DFT results

We ran r²SCAN on tetragonal InYOSe2 (P4/nmm) and found that its volume is 21.2 Å³/atom.
We ran PET-OMAD-S (machine-learned potential) on orthorhombic BeSiN2 (Pna21) and found that its formation energy is -1.37 eV/atom.
When cubic Hf2Sc2O7 (Fd-3m) is calculated with SevenNet-l3i5 (machine-learned potential) (remark: without LO-TO splitting), the highest zone-center phonon frequency is 795 cm-1.
When C40 Al2W (P = 6 GPa) is calculated with GGA-PBEsol, the calculated band gap is 0.00 eV.
We ran r²SCAN+D3(BJ) on monoclinic SnVSe2Te2 (P2/m) (remark: not the ground state; doubtful: it relaxed to a cell whose proportions differ from the given one's by over 8%) and found that its bulk modulus is 28 GPa.
When cubic LiCo2Si (Fm-3m) (with the lattice vectors of Co2FeSi) is calculated with BEEF-vdW, the density of states within about 0.2 eV of the Fermi level is 0.611 states/eV per atom, the mean Fermi velocity is 3.708 10⁵ m/s, the shear modulus (Hill average) is 89.88 GPa, the Young's modulus (Hill average) is 213.7 GPa, the elastic constant C11 is 222.3 GPa and the elastic constant C12 is 60.52 GPa.
We ran GGA-PBEsol on tetragonal Sn2HgLu (P4/nmm) and found that its lowest optical phonon at the zone centre (negative if imaginary) is 40.38 cm⁻¹.
We ran mBEEF on tetragonal VSiSe (P4/nmm) and found that its density of states within about 0.2 eV of the Fermi level is 0.469 states/eV per atom.
We ran LDA on Cd8S3Se4Te (P4/mmm) and found that its density of states within about 0.4 eV of the Fermi level is 0.228 states/eV per atom.
We ran r²SCAN on YRh2Al2 (I4/mmm) (on the lattice of YCo2Al2) and found that its density of states within about 0.2 eV of the Fermi level is 0.490 states/eV per atom, its shear modulus (Hill average) is 32.40 GPa, its Young's modulus (Hill average) is 92.44 GPa, its elastic constant C11 is 248.2 GPa, its elastic constant C12 is 162.3 GPa and its elastic constant C13 is 205.1 GPa.
When trigonal Sn2ScN3 (P-3m1) is calculated with GGA-PBEsol, the formation energy is -0.29 eV/atom.
We ran MACE-MPA-0 (machine-learned potential) on tetragonal InCuAu2 (P4/mmm) (remark: without LO-TO splitting) and found that its highest zone-center phonon frequency is 146 cm-1.